First-principles data

Within revPBE+D3, double perovskite Sr$_2$InNbO$_6$ (space group #14) is found to have a computed minimum vertical gap between the valence and conduction bands of 3.80 eV.
Within CAM-B3LYP, Cs$_2$HgSn$_3$S$_8$ (space group #19) (structure from r2SCAN with the rVV10 vdW correction) is found to have a computed minimum vertical gap between the valence and conduction bands of 5.23 eV. When it is measured, the band gap is 2.72 eV (orthorhombic).